r2SCAN predicts that Ca$_{2}$ClN (#166) (for T = 300 K) has a median group speed of heat-carrying modes in the direction of poorest heat conduction of 2.3 km/s and a median lifetime of heat-carrying phonons along the direction of lowest thermal conductivity of 6.2 ps. r2SCAN predicts that Ca$_{2}$P$_{3}$Zn$_{2}$ (#12) (for T = 300 K) has a median group speed of heat-carrying modes in the direction of poorest heat conduction of 2.0 km/s and a median lifetime of heat-carrying phonons along the direction of lowest thermal conductivity of 11 ps.